Computed values

Within PBEsol on HSE06 geometries, the point defect C_Si in α-quartz silica (P3221) (charge +1, spin 1/2, about C1 symmetry, nucleus: Si with 4 O at 1.61 to 1.62 Å, 4.18 Å from the atom with the most spin) (remark: the isotropic part lacks core polarization) is found to have an isotropic ²⁹Si hyperfine coupling a of 1.59 MHz and an axial ²⁹Si hyperfine coupling b (A∥ = a + 2b) of -0.17 MHz. Within rev-vdW-DF2, the surface reaction Ir(CH2CHCH2)(CO)3(ads) + O(ads) → Ir(CH2CCH2)(CO)3(ads) + OH(ads) on Ir(111) (remark: this method puts whole depositions too far uphill; a bond is so stretched that an adsorbate may be little more than its pieces; a ligand is bound by another atom than usual) is found to have a reaction energy (each species adsorbed separately) of -0.02 eV. substitutional Al on one Si site 3.1 Å below the Si-terminated C54-TiSi2(111) surface (shortest axis a, longest axis c) was studied in rev-vdW-DF2 (remark: the clean surface is partly reconstructed), where its height of Al above the clean surface's top atoms equals -3.09 Å, its displacement of Al from the lattice site equals 0.03 Å, its distance from Al to the nearest Si equals 2.56 Å, its distance from Al to the nearest Ti equals 2.63 Å, its Bader charge of Al equals 0.89 e and its largest displacement of a host atom equals 0.11 Å. Within LAK on r²SCAN geometries, an H atom (neighbours Zn at 1.60 Å (which has 4 O); nearest O at 2.52 and 2.56 Å) with the most spin in its sphere at interstitial H (charge 0; as H on metal; nearest metals Zn at 1.6 Å, Ga at 2.5 Å, Zn at 2.8 Å, Ga at 3.0 Å and In at 3.2 Å) in amorphous mixed oxide of indium, gallium and zinc in the atomic proportions 1:3:2 (remark: a learned potential made the glass; the structure isn't a minimum in HSE06; this form is never the stable one in HSE06) is found to have a net s spin on the atom (in its PAW sphere) of 0.206 electrons. the surface reaction WF(ads) → W(ads) + F(ads) on Si-terminated t-WSi2(112), t = tetragonal was studied in harmonic transition-state theory on r²SCAN+rVV10//rev-vdW-DF2 (remark: the same calculation in rev-vdW-DF2 missed its lab check on barriers), where its log10 of the forward rate constant in s⁻¹ (200 °C) equals 0.9, its log10 of the forward rate constant in s⁻¹ (300 °C) equals 2.9, its log10 of the forward rate constant in s⁻¹ (400 °C) equals 4.3 and its log10 of the backward rate constant in s⁻¹ (300 °C, per site at unit coverages) equals 7.6. polar orthorhombic (Pca21) HfO2 with Bi on 6.25% of the cation sites and compensating vacancies on 1.56% of the O sites (stress-free, one quasi-random Hf30Bi2O63 cell, uniform polarization reversal with oxygen crossing the cation planes, through Pbcm) was studied in HSE06 on r²SCAN+rVV10 geometries (remark: not checked against measurements), where its switching barrier equals 187.4 meV per formula unit. Within rev-vdW-DF2//r²SCAN+rVV10, the reaction Br* + H* → HBr(g) (recombinative desorption) at neighbouring atoms of two dimers in one row (Si-Br and Si-H) on Si(001)-(2×1), bare except at the reaction site (periodic surface cell, 2.36 nm²) (remark: r2SCAN+rVV10 missed its lab check on barriers; no saddle was found; the reference surface relaxed to a lower form) is found to have an activation barrier of 2.41 eV. Within PBEsol on rescaled r²SCAN geometries, a freestanding 1.83-nm-thick (110)-oriented thin film of aluminum (Fm-3m) (conduction along [001] at 300 K, 13 atomic planes thick) (remark: not checked against measurements) is found to have a ballistic conductance per width (Fermi level shifted by -0.2 eV) of 28.0 G₀/nm, a ballistic conductance per width (Fermi level shifted by -0.1 eV) of 28.7 G₀/nm, a ballistic conductance per width (Fermi level shifted by +0.1 eV) of 31.4 G₀/nm and a ballistic conductance per width (Fermi level shifted by +0.2 eV) of 30.8 G₀/nm. Within DFT (r2SCAN), a Zn atom (with a share of the trapped electrons; neighbours O at 2.02, 2.10 and 2.18 Å; nearest metal Zn at 2.57 Å; 1.58 Å from the defect) at an O vacancy (charge 0; the missing O was bonded to 2 In and 2 Zn; nearest metals Zn at 1.6 Å, Zn at 1.9 Å, In at 2.1 Å, In at 2.5 Å and Ga at 3.4 Å) in amorphous In-Ga-Zn oxide (In:Ga:Zn = 2:1:1) (remark: such values missed their lab check; a learned potential made the glass) is found to have a quadrupole coupling C_Q of ⁶⁷Zn of -14.6 MHz and a field-gradient asymmetry η of 0.28. Within PBE0-D3(BJ)/SMD//B3LYP-D4, the aqueous cleavage of the Sn-O bond of Sn(OH)3-OSn(OH)3 (a cluster model of SnO2) by Cl⁻ (3 further explicit waters, etchant at 1 mol/L, a path on which the metal first binds the new group) (remark: this method missed its lab check; the change with temperature is unreliable; the metal has fewer neighbors than in many solids, so may react far more easily than its film; the metal may hold too few waters; ωB97M-V's barriers on metals are below measured ones; forms with a further bridge, which can be much lower, were left out) is found to have a log10 of the Eyring rate per bond in s⁻¹ (80 °C, 1 mol/L of etchant) of 6.7. the ionizing electron–YBr2(NH2) collision producing YBr2 + NH2⁺ + 2e in the gas phase was studied in PBE0-D3(BJ)//ωB97X-D3(BJ) (remark: not checked against measurements), where its thermochemical threshold energy at 0 K equals 15.33 eV. Within DFT (r2SCAN), an O atom (bonded to 2 In and 2 Ga; 3.84 Å from the defect) at interstitial H (charge -1; as a hydroxyl; nearest metals Zn at 2.6 Å, Zn at 2.7 Å, In at 2.7 Å, In at 2.9 Å and Zn at 3.4 Å) in a-InGaZnO4 (remark: such values missed their lab check; a learned potential made the glass; it may ionize in a larger cell; metals trap two of the electrons, and in HSE06 such forms are almost never as stable as charge +1) is found to have a quadrupole coupling C_Q of ¹⁷O of 2.75 MHz and a field-gradient asymmetry η of 0.63. The reaction Si-O + H2O → Si-OH + H-O of one molecule with one Si-O bond in amorphous Si4O5N2 (at one 1.61 Å bond picked as typical, with the attacked Si bonded to 3 O and 1 N, and the leaving O to 2 Si at an angle of 149° to the bond) was studied in transition-state theory on r²SCAN+rVV10 (remark: not checked against measurements; a learned potential made the glass; no tunnelling or back reaction), where its log10 of the prefactor in s⁻¹ (including the zero-point term, 25 °C) equals 12.6, its log10 of the rate constant in s⁻¹ (once the molecule is beside the bond, 400 °C) equals -2.9, its log10 of the rate per bond in s⁻¹ (in equilibrium with the gas at 1 bar, 400 °C) equals -9.5, its log10 of the prefactor in s⁻¹ (including the zero-point term, 400 °C) equals 12.2, its log10 of the rate constant in s⁻¹ (once the molecule is beside the bond, 900 °C) equals 3.4 and its log10 of the rate per bond in s⁻¹ (in equilibrium with the gas at 1 bar, 900 °C) equals -3.3. Within ωB97M-V//ωB97X-D3(BJ), gaseous NHBr2 (name: dibromoamine) (remark: not checked against measurements) is found to have an adiabatic ionization energy of 9.13 eV, a vertical electron affinity of 0.53 eV, an adiabatic electron affinity (the anion is in loosely held pieces) of 2.26 eV and an anion vertical detachment energy (the anion is in loosely held pieces) of 3.91 eV. The point defect Mg_Y in YAl3N4 (Cm) (ordered alloy) was studied in DFT (r2SCAN), where its unpaired electrons (charge +1) equals 0.0, its unpaired electrons (charge 0) equals 1, its unpaired electrons (charge -1) equals 0.0 and its local moment on the Mg atom (charge 0, in its PAW sphere) equals 0.00 μB. Within r²SCAN+rVV10, a RuAl(001)/BaTiO3(001)/RuAl(001) capacitor (P4mm film, Ru-terminated electrodes) under short-circuit boundary conditions (16 cation planes thick, ending in TiO2 below and BaO above, CsCl-type RuAl strained to fit the film, abrupt single-domain model, polarized toward the top interface, planes counted from the interface that the polarization points away from) (remark: not checked against measurements; the electrode is strained by up to 5.9%) is found to have a mean cation Bader charge in cation plane 13 of 2.30 e, a mean cation Bader charge in cation plane 14 of 1.56 e, a mean cation Bader charge in cation plane 15 of 2.27 e and a mean cation Bader charge in cation plane 16 of 1.42 e. A free-standing 1.24 nm diameter [111] nanowire of Ta (Im-3m) (19 atoms per repeat) was studied in RPBE on rescaled r²SCAN geometries (remark: this method missed its lab check on elements' work functions), where its work function equals 4.05 eV. Within r²SCAN+rVV10, a Si dangling bond (backed by two Si and one Ge, a model of the Pb1 centre) near the interface of SiO2 on Si0.75Ge0.25(001) strained to Si (1.0 Å into the Si0.75Ge0.25 from interface 1, total charge 0, reaction: Si-H + HF → Si-F + H2) (remark: one path at one site in one model; not checked against measurements) is found to have an energy of the transition state relative to the neutral passivated site alone and HF in the gas of 1.25 eV and a reaction energy from separated reactants to separated products of -0.90 eV. Within hybrid DFT (HSE06), Be,O-codoped wurtzite Al0.75Sc0.25N with 2.08% of the cation sites occupied by Be and 2.08% of the anion sites by O (zero external stress, random alloy modelled by one Al35Sc12BeN47O SQS) (remark: this method missed its lab check) is found to have a calculated band gap (counting any defect levels) of 4.82 eV. Within optB88-vdW//rev-vdW-DF2, the reaction CH2CHC(O)CHCC* + O* → CHCHC(O)CHCC* + OH* on Rh(211) (remark: the same calculation in rev-vdW-DF2 missed its lab check) is found to have an activation barrier from the separately adsorbed reactants of 1.31 eV. Within DFT (r2SCAN), one impact of a neutral 25 eV He atom on bare W(100) surface (incident along the normal, on a line that passes 0.35 Å from W 1.5 Å below the top and 1.87 Å from W 3.1 Å below the top, slab at 0 K, at the moment of the greatest force on the projectile) (remark: not checked against measurements; one trajectory, not a mean) is found to have a potential energy (relative to the slab at rest and the projectile far away) of 21.66 eV. Within hybrid DFT (HSE06), V_O with added F near the a-HfO2/a-InGa3Zn2O8 interface (5.8 Å deep in a-HfO2, measured from interface 1) (remark: one site in one model; a lower structure may be missing; not checked against measurements) is found to have a binding energy (positive if bound) relative to interstitial F 4.0 Å into the amorphous HfO2 (Fermi level at the VBM of amorphous InGa3Zn2O8) of -1.63 eV, a binding energy (positive if bound) relative to interstitial F 4.0 Å into the amorphous HfO2 (Fermi level at mid-gap of amorphous InGa3Zn2O8) of 1.23 eV and a binding energy (positive if bound) relative to interstitial F 4.0 Å into the amorphous HfO2 (Fermi level at the CBM of amorphous InGa3Zn2O8) of 1.41 eV. the gas-phase dissociation Cu(CO) → Cu + CO was studied in PBE0-D3(BJ)//ωB97X-D3(BJ) (remark: not checked against measurements), where its bond dissociation energy at 0 K equals 0.54 eV. MoO2Cl adsorbed on Si-terminated tetragonal MoSi2(112) was studied in RPBE//rev-vdW-DF2 (remark: the same calculation in rev-vdW-DF2 missed its lab check on binding energies; the surface itself rearranges), where its harmonic free energy of adsorption at 10 Pa (200 °C) equals -2.05 eV, its harmonic free energy of adsorption at 10 Pa (300 °C) equals -1.75 eV and its harmonic free energy of adsorption at 10 Pa (400 °C) equals -1.46 eV.